{"formula": "potassium tetraperoxotantalate(V)", "sg": "I4̄2m", "case": "(001) facet", "xc": "DFT (r2SCAN)", "surface energy σ [J/m²]": 0.4}